Calculated properties

| formula | symmetry | system | functional | remark | result |
|---|---|---|---|---|---|
| Si$_{0.5}$Ge$_{0.5}$(100)(2×1) with one H per dimer atom | - | etch step F2(g) → 2 F (together on the site's own Si), with the surface's Ge-Si and Si-H parted, and Ge-H formed (the first reaction of F2 near the Si-Ge dimer bond of (*Ge)2(*GeH)SiH), near the site: one Ge atom starts bonded to H at 1.54, Si at 2.40, Si at 2.41, Si at 2.44 Å, 1.22 nm² cell | r2SCAN+rVV10 | not checked against measurements; one random arrangement of the alloy; other bonds change too | reaction energy referenced to the separated reactants -7.38 eV |
| amorphous GeSe | - | reaction Ge-Ge + CH3OH → Ge-OCH3 + H-Ge of one molecule with one Ge-Ge bond, at one 2.72 Å bond picked as typical, with the attacked Ge bonded to 2 Se and 1 Ge, and the leaving Ge to 2 Se and 2 Ge at angles of 114°, 115° and 127° to the bond, with the molecule beside it, before it reacts | r2SCAN+rVV10 | a learned potential made the glass | d(Ge_attacked–Ge_leaving) 2.63 Å; distance between the attacked Ge and the O of the molecule 2.10 Å; separation between the incoming molecule's O and the transferred H 1.00 Å; leaving Ge–transferred H separation 4.35 Å |
| initially bare GaAs(110), after adsorbing 11.8 Br per nm² | - | 1.35 nm² cell | r2SCAN+rVV10 | a rebuilt layer, which a real surface needn't reach; from a provisional projection | mean ICOHP of the intact Ga–As back bonds before modification, for surface Ga bonded to 1 Br of the added atoms -5.01 eV; post-modification mean ICOHP of surviving back bonds to As at surface Ga bonded to 1 added Br -5.10 eV |
| fluorinated β-Ga2O3(010), with 11.6 F per nm² | - | ligand transfer F* + TiBr4 → Br* + TiFBr3, which hands Br to a top Ga atom (originally bonded to 3 F and 2 O), 1.37 nm² cell | RPBE//r2SCAN+rVV10 | r2SCAN+rVV10 missed its lab check on barriers; a higher saddle may lie on the way; the surface is metastable, as it has a lower form | E(TS) − E(adsorbed state) 0.20 eV; energy of the TS referenced to the separated reactants 0.28 eV; reverse activation energy from the adsorbed products 0.05 eV |
| wurtzite GaN | P63mc | As on N's site next to Li on Ga's site, in its lowest form at each charge | HSEsol | not checked against measurements | defect relaxation volume in charge state -1 at E$_{F}$ = E$_{VBM}$ 13.1 Å³; Ω$_{rel}$ for q = -1 with E$_{F}$ at the conduction-band minimum 7.2 Å³; change in formation energy per unit tensile biaxial strain in the (001) plane for charge state -1 with the Fermi level at the valence band maximum -340 meV/%; ∂E$_{form}$/∂ε for [100] uniaxial loading with free lateral relaxation, tensile strain positive, charge -1, Fermi energy at the VBM -114 meV/% |
| AlN (aluminium nitride) | - | (H$_{i}$–V$_{N}$) defect complex, charge -1, C1 but nearly Cs symmetry, local vibrational mode: the 2nd highest of 3 | r2SCAN meta-GGA | - | fraction of the mode's kinetic energy localized on the defect's H atom 0.92; inclination to the c axis of the motion of the hydrogen atom in the defect 78 deg |
| OH-terminated amorphous InGaZnO$_{4}$ (6.9 OH/nm²) | - | reaction O-H* + O-Sn(NMe2)3* → (O)2Sn(NMe2)2* + HNMe2 (later ligand exchange; following O-H* + Sn(NMe2)4 → O-Sn(NMe2)3* + HNMe2; the grafted Sn is bonded to two O of the surface), 1.16 nm² slab cell | rev-vdW-DF2//r2SCAN+rVV10 | r2SCAN+rVV10 missed its lab check on barriers; one patch of a glass that a learned potential made; other bonds change too; the path ends above the lowest product, and the step's own rise may be far lower | overall barrier height, largest energy difference between any state and a later, higher one, counting desorption 2.15 eV |
| α-cristobalite SiO2(101) with 4.9 single silanols per nm² | - | reaction O-H* + Co(acac)3 → O-Co(acac)2* + Hacac (first ligand exchange), 1.63 nm² cell | rev-vdW-DF2//r2SCAN+rVV10 | r2SCAN+rVV10 missed its lab check on barriers; a structure isn't fully relaxed; its electronic state is in doubt; the saddle may be that of another motion | barrier height referenced to the adsorbed state 1.41 eV; apparent barrier referenced to separated reactants 0.19 eV; reverse activation energy from the adsorbed products 1.11 eV |
| Zr(CH3O)(MeCp)(CH3) adsorbed on Al-terminated D023-ZrAl3(110) | - | - | RPBE//rev-vdW-DF2 | the same calculation in rev-vdW-DF2 missed its lab check | ΔE$_{f}$ [Zr(s), CH$_{4}$(g), H$_{2}$O(g), H$_{2}$(g) reference] 6.41 eV |
| the reaction IrF6* → IrF5* + F* on Si-terminated IrSi(011) (axes b < a < c) precovered with 7.6 CH3 per nm² | - | 1.57 nm² cell | optB88-vdW//rev-vdW-DF2 | the same calculation in rev-vdW-DF2 missed its lab check on clean surfaces' barriers; the layer rearranges into a higher form than its reference, and a lower one may exist; any barrier to entering the layer is left out | apparent activation barrier, referenced to the gas-phase reactant -2.93 eV |
| substrate-free Hf$_{0.5}$Zr$_{0.5}$O$_{2}$ film with a thickness of 6 cation layers, cut parallel to the (100) plane of the polar Pca21 crystal | - | polar axis c, Hf and Zr in alternate planes, 1×2 cell, bare, doped with 1 Y for Hf and 1 interstitial H per 51 Å² cell, dopants in the second cation layer at the face with the lower vacuum level before doping | r2SCAN+rVV10 | this method missed its lab check; includes a move of the H to the surface; the doped film is only metastable with the dopants in the middle | Y segregation energy relative to the slab centre (negative if favourable) -1.134 eV per Y |
| polar orthorhombic (Pca21) ZrO$_{2}$ with La on 6.25% of the cation sites and W on 3.12% of the cation sites | - | unstressed, one Zr$_{29}$La$_{2}$WO$_{64}$ SQS, uniform polarization inversion, SA-type oxygen displacement across the cation planes, Pbcm structure on the path | DFT-LDA | not checked against measurements | polarisation switching barrier 123.4 meV per formula unit; ΔE between final and initial polarization states, E$_{final}$ − E$_{initial}$, with dopants kept on their original sites 1.8 meV per formula unit; P$_{s}$ along c (ΔP/2) 66.9 μC/cm² |